First-principles data

Crystal  Symmetry  Case  Functional  Remark  Result
MgCdHg2Se4  P3m1  P3m1 order with 10% unlike pairs  DFT-PBEsol  -  formation energy -0.5 eV per atom
Pd3In  Pm-3m  -  DFT-PBEsol  -  atomic volume 16 Å³/atom
Zr2PdSi2  Immm  -  PET-OMat-S (machine-learned potential)  -  B_0 141 GPa
lutetium dodecaboride  Fm-3m  -  SevenNet-0 (machine-learned potential)  -  formation energy -0.3 eV per atom
Ni3Ti5  P4/mmm  -2.4% biaxial strain in the (001) plane  DFT-PBEsol  -  electronic density of states near the Fermi level (within about 0.2 eV) 1.070 states/eV per atom; energy relative to the unstrained structure 6.608 meV atom⁻¹; ⟨σ_∥⟩ (tension positive) -2.652 GPa
PtHf2Zr2Se10  P3m1  -  DFT-r2SCAN  doubtful: it includes the strain energy of another functional's geometry  formation energy -1.3 eV per atom
P2OS2  C2/m  -  r²SCAN+D3(BJ)  -  theoretical band-gap energy 1.4 eV
Ni4PtPdB2  Amm2  +0.8% biaxial strain in the (001) plane  optB88-vdW  -  electronic density of states near the Fermi level (within about 0.2 eV) 0.644 states/eV per atom
Bi4SSe5  C2/m  -  DFT-r2SCAN  -  theoretical minimum direct energy gap 0.536 eV
AlScY2N4  Cmmm  -  PBE0  -  theoretical band-gap energy 2.1 eV
SnAu4GeSb2  Imma  Imma order with 46% unlike pairs  vdW-DF-C09  doubtful: it includes the strain energy of another functional's geometry  formation energy 0.1 eV per atom
Ga6InAs7  R3  -  DFT-HSE06  -  formation energy -0.4 eV per atom
SnWS4  P-4m2  -  PET-OMat-S (machine-learned potential)  -  formation energy -0.5 eV per atom
PdKCsSi2  P3m1  on the lattice of CsRbPdSi2  DFT-PBEsol  -  effective mass of electrons 0.33 m0
W6AgSe8  R-3  on the lattice of Cr6AgSe8  DFT-r2SCAN  -  B_0 140 GPa
GaInO3  C2/c  -  DFT-r2SCAN  -  formation energy -2.0 eV per atom